{"compound": "B2 AlRh", "space_group": "Pm-3m", "system": "on the lattice of MnRh", "method": "DFT (PBE)", "remark": "doubtful", "mean Fermi velocity [10⁵ m/s]": 4.795}
{"compound": "delafossite PtCoO2", "system": "-0.75% biaxial strain in the (0001) plane", "method": "DFT (PBE)", "mean Fermi velocity [10⁵ m/s]": 5.369, "energy relative to the unstrained cell [meV/atom]": 1.740, "mean in-plane stress, positive in tension [GPa]": -3.181}
{"compound": "Pb2SbCl", "space_group": "P4/mmm", "method": "PW91", "remark": "doubtful", "mean Fermi velocity [10⁵ m/s]": 6.142}
{"compound": "body-centered cubic magnesium metal", "method": "WC", "remark": "doubtful", "mean Fermi velocity [10⁵ m/s]": 11.03}
{"compound": "MoSiC2", "space_group": "P3m1", "system": "+0.8% biaxial strain in the (0001) plane", "method": "DFT-LDA", "mean Fermi velocity [10⁵ m/s]": 3.513}
{"compound": "cadmium antimonide (CdSb)", "space_group": "P4/mmm", "method": "optB88-vdW", "remark": "doubtful", "mean Fermi velocity [10⁵ m/s]": 10.07}
{"compound": "YGa3", "space_group": "Pm-3m", "method": "rev-vdW-DF2", "remark": "doubtful", "mean Fermi velocity [10⁵ m/s]": 7.682}
{"compound": "TiMg", "space_group": "R-3m", "method": "DFT-LDA", "mean Fermi velocity [10⁵ m/s]": 2.928}
{"compound": "BaHg3", "space_group": "Pm-3m", "method": "DFT (PBEsol)", "remark": "doubtful", "mean Fermi velocity [10⁵ m/s]": 4.290}
{"compound": "TaCrN2", "space_group": "P4/mmm", "method": "DFT-LDA", "remark": "doubtful", "mean Fermi velocity [10⁵ m/s]": 5.851}
{"compound": "MnFe3", "space_group": "P-6m2", "method": "WC", "remark": "doubtful", "mean Fermi velocity [10⁵ m/s]": 3.410}
{"compound": "BaSnCSe", "space_group": "R3m", "system": "at 2 GPa", "method": "DFT (PBE)", "mean Fermi velocity [10⁵ m/s]": 2.106}